First-principles data

Formula & Space group & Case & Method & Remark & Magnetic moment [μB per atom] \\
\hline
IrCo6Ni5 & Immm, no. 71 & - & DFT-r2SCAN & - & 1.3 \\
(100) CaMnOS surface & Cmc21, no. 36 & film thickness 7.5 Å & HISS & not the ground state & 1.2 \\